DFT results

- interstitial carbon close to the interface of nitridated SiO$_2$ on the polar faces of 4H-SiC, 5.4 Å into the 4H-SiC from interface 2, the C face, (000-1), of 4H-SiC against nitrided SiO2, bonded to 1 C + 2 Si at charge +2, bonded to 4 Si at charge -2: TASK (remark: one site in one model; the defect moves or rebonds away from this site; its depth differs with its charge; the same calculation in HSE06 missed its lab check) (-1/-2) charge transition level above the VBM of 4H-SiC 2.65 eV